Calculated properties

SevenNet-l3i5 (machine-learned potential) predicts that tetragonal NiPt2CoFe6 (P4mm) has a compression modulus of 170 GPa. GGA-PBEsol gives triclinic CuMg2As2O8 (P-1) (remark: doubtful) a computed maximum bandgap in the neighbourhood of the Fermi energy of 1.375 eV. PET-MAD-S 1.6 (machine-learned potential) predicts that Ra4Mg4Sb3PH4 (P3m1) has a Debye temperature from elastic constants of 200.5 K. r2SCAN+rVV10 predicts that inverse perovskite Ba3GeO (Pnma) has a formation energy per atom of -1.56 eV per atom. PET-OMat-S (machine-learned potential) predicts that trigonal Zn3CdSe3Te (P3m1) has a lowest zone-centre optic mode frequency (negative when imaginary) of 29.20 cm⁻¹. SG4 gives calcium-site barium (BaCa) in tetragonal Pd6HfCa (P4/mmm) (site fraction 1/4) an average DOS within approximately ±0.4 eV of the Fermi level of 0.577 states/eV per atom. HSE gives monoclinic PtLa4SeS2 (P2/m) an average DOS within approximately ±0.4 eV of the Fermi level of 0.509 states/eV per atom. r2SCAN+rVV10 predicts that tellurium-site arsenic (AsTe) in triclinic SnZnAg2S3Te (P1) (site fraction 1/4) has a net spin magnetic moment per cell of 1 μB and a highest spin magnetic moment among all atomic sites of 0.283 μB. r²SCAN gives a neutral platinum vacancy (VPt) (site 2 of 2) in monoclinic PtRh2Y (C2/m) (cell size N_atoms = 36) a mean radial displacement of the defect's first coordination shell (positive outward) of -0.023 Å and a greatest distance moved by any host atom of 0.074 Å. MACE-MPA-0 (machine-learned potential) predicts that sulfur-site phosphorus (PS) (site 2 of 4) in monoclinic Y5S7 (C2/m) (site fraction 1/21) has a substitutional energy of 1.67 eV. mBEEF predicts that a neutral titanium vacancy (VTi) in tetragonal TiZr2Ge2 (P4/mbm) (cell size N_atoms = 30) has an average DOS within approximately ±0.4 eV of the Fermi level of 0.753 states/eV per atom. r2SCAN+D3(BJ)+SOC predicts that a neutral gold vacancy (VAu) in trigonal In3AgAu2Ca3 (P31m) (27-atom host supercell, chemical potentials taken from the elemental phases) (remark: doubtful: it includes the strain energy of another functional's geometry) has an energy of formation of 1.84 eV. GGA-PBEsol gives monoclinic CuScBaSe3 (P21/m) (remark: without LO-TO splitting) a highest optical phonon frequency at Γ of 260 cm⁻¹. GGA-PBEsol predicts that tetragonal AuIr2Si2 (I4/mmm) has an elastic tensor component C33 of 379.6 GPa, an elastic tensor component C44 of 76.03 GPa, a Hill-averaged Poisson ratio of 0.340, a v_L (polycrystal) of 4.682 km/s, a S-wave velocity of the polycrystalline material of 2.304 km/s and a Debye temperature from elastic constants of 311.6 K. MS-PBEl predicts that a neutral aluminum vacancy (VAl) (next to 6 Al and 6 Cu) in rhombohedral Al3Cu2Ag2 (R3m) (28-atom host supercell, chemical potentials taken from the elemental phases) (remark: doubtful: it includes the strain energy of another functional's geometry) has an energy of formation of 1.61 eV. HISS predicts that orthorhombic RbFr4Br5 (Immm) has a computed direct gap E_g,dir of 5.458 eV. r²SCAN predicts that a neutral oxygen vacancy (VO) (3-fold site) in orthorhombic lithium manganese phosphate (LiMnPO4) (Cmcm) (28-atom host supercell, chemical potentials taken from the elemental phases) (remark: not the ground state) has an energy of formation of 4.92 eV. r²SCAN predicts that scandium-site hafnium (HfSc) (site 1 of 3) in rhombohedral MnSc3S6 (R3) (site fraction 1/9) (remark: doubtful: the average over energy may be far from the value at the Fermi level itself, and can even change the other way) has an average DOS within approximately ±0.4 eV of the Fermi level of 0.229 states/eV per atom. GGA-PBEsol gives a neutral lithium interstitial defect (Li(i)) in thiospinel MnSc2S4 (28-atom host supercell, chemical potentials taken from the elemental phases) (remark: not the ground state; doubtful: it includes the strain energy of another functional's geometry) an energy of formation of -1.06 eV. HISS gives the (111) surface of Ba6Sr2Pd (Fm-3m) (14.4 Å film) (remark: doubtful) a work function Φ of 2.36 eV. SevenNet-0 (machine-learned potential) predicts that a neutral gold vacancy (VAu) in tetragonal Bi2AuCa (P4/nmm) (32-atom host supercell, chemical potentials taken from the elemental phases) has an energy of formation of 0.40 eV. r²SCAN gives a neutral hydrogen interstitial defect (H(i)) in hexagonal tungsten tetraboride (WB4) (P63/mmc) (cell size N_atoms = 40) a greatest distance moved by any host atom of 0.037 Å. r2SCAN+SOC predicts that tetragonal VHfGe (P4/nmm) has a formation energy per atom of -0.70 eV per atom. GGA-PBEsol predicts that Mg4Rh2SnGe (P-6m2) (remark: without LO-TO splitting) has a highest optical phonon frequency at Γ of 296 cm⁻¹. PET-OMat-S (machine-learned potential) predicts that a neutral germanium antisite on the nickel site (GeNi) (4-fold site) in tetragonal Ni3AuCa2Ge4 (P-4m2) (30-atom host supercell, chemical potentials taken from the elemental phases) has an energy of formation of 0.14 eV. r²SCAN gives the (110) face of monoclinic AgP3O8 (C2/m) (thickness t = 12.3 Å) an EA of 3.78 eV. MACE-MPA-0 (machine-learned potential) gives the (11-20) surface of Pd5AgSn3 (P63/mcm) (7.9 Å film) a surface energy σ of 0.85 J/m². v2-sregTM gives tetragonal cerium fluorosulfide (CeSF) (P4/nmm) an average DOS within approximately ±0.4 eV of the Fermi level of 1.073 states/eV per atom, a spin polarization near E_F of 94.97 % and a highest spin magnetic moment among all atomic sites of 0.923 μB. r²SCAN gives tin-site gallium (GaSn) in rhombohedral thallium tin trichloride (TlSnCl3) (R3c) (site fraction 1/6) (remark: doubtful: the moment doesn't fit the electron count, so bands are partly filled on this k-mesh) a net spin magnetic moment per cell of 0.778 μB and a highest spin magnetic moment among all atomic sites of 0.287 μB. r2SCAN+SOC predicts that silicon-site germanium (GeSi) in cubic Sc4Si3 (I-43d) (site fraction 1/12) has an average DOS within approximately ±0.4 eV of the Fermi level of 0.458 states/eV per atom. mBEEF predicts that selenium-site sulfur (SSe) (site 1 of 3) in a sheet of W2Se3Te (doped with 16.7% sulfur) (remark: doubtful) has an EA of 5.41 eV. EAM (force field) gives the (001) surface of TiPt (Pnma) (5.4 Å film) a surface energy σ of 1.91 J/m².